Simulation summary

Sn atom dissolved interstitially in amorphous TiN, atom relaxed after insertion at the largest voids, unweighted mean over sites
functional: r2SCAN meta-GGA
remark: a learned potential made the glass
QTAIM charge of Sn at the saddle point of the hop with the smallest migration barrier: -0.03 e

interstitial tin impurity in amorphous hydrogenated carbon (a-C:H, 36% H), total cell charge 0, mean over cells of the lowest-energy site
functional: r2SCAN meta-GGA
remark: the glass is a bond-switching model
Bader charge of Sn: 1.07 e
total magnetization: 0.0 μB

V2N [P-31m], interstitial Sn
functional: r2SCAN meta-GGA
Bader charge on Sn: -0.89 e
atomic magnetic moment of tin: 0 μB
defect relaxation volume: 24.5 Å^3
shortest Sn-V interatomic distance: 2.38 Å

Sn atom dissolved interstitially in amorphous Ta3N5, total cell charge +4, mean over cells of the lowest-energy site
functional: r2SCAN meta-GGA
remark: a learned potential made the glass
Bader charge of Sn: 2.19 e
total magnetization: 0.0 μB

an extra Sn atom in amorphous LaAlO3, charge +4, mean over cells' lowest sites
functional: r2SCAN meta-GGA
remark: a learned potential made the glass
Bader charge of Sn: 2.50 e
total magnetization: 0.0 μB

ditungsten nitride [I41/amd, #141], interstitial tin diffusion
functional: r2SCAN meta-GGA
Bader charge on Sn in the most stable configuration: -0.30 e
Sn magnetic moment in the lowest-energy configuration: 0 μB
ΔV_rel (ground state): 29.3 Å^3
shortest Sn–W interatomic distance in the most stable configuration: 2.45 Å
shortest Sn–N interatomic distance in the most stable configuration: 2.83 Å

WN [Pm-3m], added Sn atom, having taken the site of one W, which it pushed off
functional: r2SCAN meta-GGA
Bader charge on Sn: 1.48 e
atomic magnetic moment of tin: 0 μB
defect relaxation volume: 12.7 Å^3
shortest Sn-N interatomic distance: 2.12 Å

ditungsten carbide [P-31m, #162], interstitial tin diffusion
functional: r2SCAN meta-GGA
q_Bader(Sn) at the transition state: 0.04 e
local magnetic moment on Sn in the transition state: 0 μB
V_rel (saddle point): 24.2 Å^3
shortest Sn-W interatomic distance at the saddle point: 2.49 Å
shortest Sn-C interatomic distance at the saddle point: 2.53 Å